Computed values

gas-phase abstraction pathway from Nb(CH3O)5 + CH3 to Nb(CH3O)4(HCHO) + CH4
functional: ωB97M-V//ωB97X-D3(BJ)
Eckart tunneling factor at the highest transition state (100 °C): 8.6
Eckart tunneling factor at the highest transition state (200 °C): 3.5
Eckart tunneling factor at the highest transition state (300 °C): 2.3
Eckart tunneling factor at the highest transition state (400 °C): 1.8

wurtzite AlN (space group P63mc), Mo on Al's site, charge +1, spin 1, about C3v symmetry, nucleus: Al with 4 N at 1.87 to 1.91 Å, 3.18 Å from the atom with the most spin, mean of 6 alike
functional: DD-PBE0 on HSE06 geometries
remark: the isotropic part lacks core polarization
isotropic ²⁷Al hyperfine coupling a: 9.90 MHz
axial ²⁷Al hyperfine coupling b (A∥ = a + 2b): 1.02 MHz

ZrF4 in amorphous form, ligand transfer F* + AlCl(CH3)2 → Cl* + AlF(CH3)2, which hands Cl to a top Zr atom (originally bonded to 6 F), A = 1.39 nm² per surface cell
functional: r2SCAN+rVV10
remark: not checked against measurements; one site of one small amorphous model
adsorption energy before reaction (negative if bound): -1.64 eV
reaction energy (from the separated reactants to the separated products): 0.04 eV
reaction energy (from the separated reactants to the adsorbed products, before desorption): -1.57 eV
desorption energy of the gaseous product: 1.61 eV

surface reaction MoF5_ad → MoF4_ad + F_ad on Si-terminated Mo3Si(110) in the presence of 7.4 coadsorbed Cl per nm², lateral cell area: 1.35 nm²
functional: r2SCAN+rVV10//rev-vdW-DF2
remark: the same calculation in rev-vdW-DF2 missed its lab check on clean surfaces' barriers; the saddle has no imaginary mode on a rigid slab; the layer rearranges into a higher form than its reference, and a lower one may exist
energy of the transition state less that on the clean surface, both relative to the gas: 1.99 eV

ZrC (space group Fm-3m), B migration by the interstitial mechanism, at the highest saddle for diffusion in three dimensions, B next to 2 C
functional: r2SCAN meta-GGA
shortest B-C distance: 1.48 Å
distance of B from the nearest ideal C site: 1.66 Å
length of B's hop: 2.05 Å

Mo(C6H6)2* → Mo(cyclo[CCHCHCHCHCH])(C6H6)* + H* on NH-precovered Mo(321) (10.8 NH/nm²), lateral cell area: 1.67 nm²
functional: optB88-vdW//rev-vdW-DF2
remark: the same calculation in rev-vdW-DF2 missed its lab check on clean surfaces' barriers; the clean surface was searched harder than the layer; it binds differently on the clean surface
energy of the transition state less that on the clean surface, both relative to the gas: 4.46 eV

gaseous CF3CH=CHF, name: (E)-1,3,3,3-tetrafluoropropene
functional: G0W0@ωB97X-D3(BJ)//ωB97X-D3(BJ)
remark: not checked against measurements
binding energy of occupied level 17 (counted from the highest, with levels of like energy grouped): 41.1 eV

out-diffusion of F toward the Si-terminated hexagonal MoSi2(10-11) surface, θ_F = 9.8 nm⁻² (7 atoms/cell), least-bound atom, IS: lowest minimum at depth 2.15–4.3 Å, FS: lowest subsurface minimum at depth ≤ 2.15 Å, rest of the adlayer still adsorbed
functional: r2SCAN+rVV10 + harmonic transition-state theory on rescaled rev-vdW-DF2 geometries and vibrations
remark: not checked against measurements; metastable, as a structure with a displaced host atom lies lower
log10 of the rate constant in s⁻¹ (200 °C): 5.8
log10 of the rate constant in s⁻¹ (300 °C): 7.0
log10 of the rate constant in s⁻¹ (400 °C): 7.9

anatase titanium dioxide, Mn_Ti, N↑ − N↓ equivalent to 4 μB at q = -1 and 5 μB at q = -2
functional: HSE06 hybrid DFT
mass-weighted displacement ΔQ between the charge states (-1/-2): 2.40 amu^½ Å
largest displacement of an atom between the charge states (-1/-2): 0.31 Å

Si(OH)3-H with its Si-H bond oxidized by H2O2 and F⁻ in aqueous solution, 1 mol dm⁻³ preassociated etchant, 3 further water molecules treated explicitly, oxidation in more than one elementary step
functional: ωB97M-V/C-PCM//B3LYP-D4
remark: this method missed its lab check; the change with temperature is unreliable; probably too high, as this functional overestimates saddles with a long O-O bond
log10 of the Eyring rate per bond in s⁻¹ (80 °C, 1 mol/L of preassociated etchant): -2.4

gaseous Ga(NH2)(NHtBu)2, name: amidobis(tert-butylamido)gallium
functional: ωB97M-V//ωB97X-D3(BJ)
N 2p share of the orbital emptied by vertical ionization: 83 %
C 2p share of the orbital emptied by vertical ionization: 10 %
root-mean-square radius of the orbital emptied by vertical ionization: 2.0 Å

protolytic ligand substitution of TaI5(g) with (CH3)3CNH2(g) that produces Ta((CH3)3CNH)I4(g) and releases HI(g)
functional: transition-state theory with Eckart tunneling on r2SCAN-D4//ωB97X-D3(BJ)
remark: the same calculation in ωB97M-V missed its lab check on rates
log10 of the rate constant in cm³ molecule⁻¹ s⁻¹ (100 °C, high-pressure limit): -21.3
log10 of the rate constant in cm³ molecule⁻¹ s⁻¹ (200 °C, high-pressure limit): -20.1
log10 of the rate constant in cm³ molecule⁻¹ s⁻¹ (300 °C, high-pressure limit): -19.3
log10 of the rate constant in cm³ molecule⁻¹ s⁻¹ (400 °C, high-pressure limit): -18.8

wurtzite gallium nitride, B_Ga-Al_Ga, charge +1, spin 1/2, about Cs symmetry, nucleus: Al with 4 N at 1.88 to 1.89 Å, part of the defect, 1.89 Å from the atom with the most spin
functional: PBEsol on HSE06 geometries
remark: the isotropic part lacks core polarization
isotropic ²⁷Al hyperfine coupling a: -21.4 MHz
axial ²⁷Al hyperfine coupling b (A∥ = a + 2b): 0.79 MHz

the aqueous reaction HCl + Al(NH2)2(NH3)(NHAl(NH2)2(NH3)) → AlCl(NH2)2(NH3) + Al(NH2)3(NH3), undissociated molecules at 1 mol/L in pure water, no explicit solvent
functional: ωB97M-V/C-PCM//B3LYP-D4
remark: checked against only a few measurements
Gibbs energy of reaction at 25 °C: -100.0 kJ/mol

amorphous La2Hf2O7 network, reaction Hf-O + NH3 → Hf-NH2 + H-O of one molecule with one Hf-O bond, at one 1.99 Å bond picked for a low product, with the attacked Hf bonded to 5 O, and the leaving O to 2 Hf and 2 La at angles of 95°, 124° and 127° to the bond
functional: r2SCAN on r2SCAN+rVV10 geometries
remark: barely checked against measurements; a learned potential made the glass; other bonds change too; probably about 0.2 eV too low, to judge by coupled cluster on molecules; the search is unsure in glasses with a metal; the attacked bond doesn't fully break; a higher saddle may lie on the way
transition-state energy (relative to the free gas and the empty glass): 1.22 eV

Mo2C (dimolybdenum carbide) (space group Pbcn), manganese diffusion via vacancies, on the Mo site, paired with a V_Mo, axes a < c < b
functional: optB86b-vdW on r2SCAN geometries
magnetic moment of Mn (in the lowest state): 2.25 μB

amorphous form of InGaZnO4, Ga atom (bonded to 4 O; 2.45 Å from the defect) at interstitial H (charge +1; as a hydroxyl; nearest metals Ga at 2.5 Å, Ga at 2.5 Å, In at 2.8 Å, In at 2.8 Å and Ga at 3.2 Å)
functional: LAK on r2SCAN geometries
remark: such values missed their lab check; a learned potential made the glass; includes a lasting rearrangement of the glass
quadrupole coupling C_Q of ⁷¹Ga: -25.2 MHz

non-crystalline In-Ga oxide of metal composition In:Ga = 3:1, In atom (bonded to 6 O; 3.69 Å from the defect) at interstitial H (charge -1; as H on metal; nearest metals In at 1.8 Å, In at 1.9 Å, In at 2.9 Å, In at 3.2 Å and In at 3.3 Å)
functional: LAK on r2SCAN geometries
remark: such values missed their lab check, which had only other elements; a learned potential made the glass; usually not the lowest form at this charge
quadrupole coupling C_Q of ¹¹⁵In: -234 MHz

single Mn adatom on monolayer h-BN
functional: HSE06//r2SCAN+rVV10
remark: the same calculation in r2SCAN+rVV10 missed its lab check on barriers
hopping diffusion barrier in the easiest direction: 0.013 eV

Ce-substituted ZnO (P63mc, Zn-site dopant fraction 2.78%, dopant concentration 1.2×10²¹ cm⁻³), neutral dopant array, unrelaxed cell (undoped r2SCAN lattice), site symmetry m, SOC off
functional: TASK on r2SCAN geometries
remark: the same calculation in HSE06 missed its lab check; another form is close in energy, and other methods may prefer it
calculated change in the band gap (undoped host with as many electrons in jellium): -0.068 eV
rise of the absorption edge (undoped host with as many electrons in jellium): 1.225 eV
optical effective mass (undoped host with as many electrons in jellium): 0.458 m_e
unscreened plasma energy (undoped host with as many electrons in jellium): 1.88 eV

monoclinic zirconia (space group P21/c), Os_Zr, charge +1, spin 3/2, about C1 symmetry, nucleus: Zr with 7 O at 2.04 to 2.35 Å, 3.38 Å from the atom with the most spin
functional: DD-PBE0 on HSE06 geometries
remark: hardly checked against measurements for such a metal; the isotropic part lacks core polarization
axial ⁹¹Zr hyperfine coupling b (A∥ = a + 2b): -0.67 MHz

non-crystalline In-Zn oxide of metal composition In:Zn = 1:1, Zn atom (bonded to 4 O at 1.96 to 2.00 Å) (the higher in coupling of 2 such), sample 6, generated by quenching, no defect introduced
functional: LAK on r2SCAN geometries
remark: such values missed their lab check; a learned potential made the glass
quadrupole coupling C_Q of ⁶⁷Zn: 21.9 MHz

amorphous indium gallium zinc oxide with an atomic ratio of In:Ga:Zn = 1:4:1, O atom (of a hydroxyl; neighbours Zn at 1.91 Å (which has 4 O), In at 2.18 Å (6 O); H at 0.973 Å; 0.97 Å from the defect) at interstitial H (charge +1; as a hydroxyl; nearest metals Zn at 2.4 Å, Ga at 2.6 Å, In at 2.7 Å, Ga at 2.9 Å and Ga at 3.3 Å)
functional: HSE06 on r2SCAN geometries
remark: such values missed their lab check; a learned potential made the glass
quadrupole coupling C_Q of ¹⁷O: -6.24 MHz
field-gradient asymmetry η: 0.75

amorphous TeO2 with one added Rh atom, charge state 0, averaged over cells
functional: r2SCAN meta-GGA
remark: a learned potential made the glass
Bader charge of Rh (at the transition state of migration): 0.35 e
net spin moment (at the transition state of migration): 1 μB
distance from Rh to its nearest atom (at the transition state of migration): 2.21 Å
strain energy of the glass (at the transition state of migration): 1.23 eV

C-type yttrium oxide, Zr_Y-Si_Y, C1 geometry, q = -1
functional: r2SCAN meta-GGA
mean distance from Si to 2 O neighbours (for the defect's Si): 1.715 Å
net spin moment: 1 μB

ZrSiO4 (space group I41/amd), Y on Zr's site next to interstitial H, charge 0, C1 symmetry
functional: r2SCAN meta-GGA
remark: the structure may be metastable in r2SCAN
bond length H-O (at the defect): 0.994 Å
distance H···O (to the nearest acceptor that the defect's H faces): 1.878 Å
net spin moment: 0 μB

reaction Al(EtCp)I2* → Al(EtCp)I* + I* on Al-terminated Ni2Al3(10-11)
functional: rev-vdW-DF2
remark: this method puts whole depositions too far uphill; an adsorbate's ring lies on the surface, and has nearly left its metal
reaction energy (each species adsorbed separately): -0.22 eV

C (space group Fd-3m), Ge on C's site next to O on C's site, charge -1, spin 1/2, about C1 symmetry, nucleus: O with 1 C at 1.31 Å and 1 Ge at 1.71 Å, part of the defect, 1.88 Å from the atom with the most spin
functional: r2SCAN on HSE06 geometries
remark: the sign means little, as η is near 1
quadrupole coupling eQVzz/h of ¹⁷O: -9.09 MHz

Ga vacancy (V_Ga) near the heterojunction of pseudomorphic Al0.25Ga0.75N with GaN(0001), 1.0 Å into the Al0.25Ga0.75N from interface 2, the N-face (000-1) of GaN against Al0.25Ga0.75N, site bonded to 4 N
functional: HSE06 hybrid DFT
remark: one site in one model
net spin moment (charge state -1): 2 μB
shortest distance across the vacancy, N-N (charge state -1): 3.44 Å
largest Hirshfeld spin of one atom, on N (charge state -1): 0.73 μB

Si–F bond scission via acid hydrolysis with H3O⁺(aq) in the post-halogen-etch silicon model cluster Si(SiH3)3–F, associative attack at 1 molar etchant, with 4 more water molecules included explicitly
functional: ωB97M-V/SMD//B3LYP-D4
remark: this method missed its lab check; probably too high, as the hydronium must stay beside the bond
Gibbs energy of the reactant complex relative to the separated reactants (25 °C): 27.0 kJ/mol
Gibbs energy of the intermediate relative to the separated reactants (adduct, 25 °C): 64.1 kJ/mol
Gibbs energy of the product complex relative to the separated reactants (25 °C): 48.2 kJ/mol

reaction Al(N(CH3)2)(acac)* → Al(acac)* + N(CH3)2* on Al/Cu-terminated η2-CuAl(001) (axes b < c < a), acac: acetylacetonate
functional: rev-vdW-DF2
remark: this method missed its lab check; the saddle has no imaginary mode on a rigid slab
activation barrier from the adsorbed reactant: 1.13 eV

non-crystalline In-Zn oxide of metal composition In:Zn = 1:5, O atom (neighbours Zn at 1.91 Å (which has 4 O), In at 2.08 Å (6 O), In at 2.13 Å (6 O)), sample 5, generated by quenching, no defect introduced
functional: r2SCAN meta-GGA
remark: not checked against measurements; a learned potential made the glass
initial-state O 1s binding-energy shift (relative to its element's mean in the defect-free film): -0.47 eV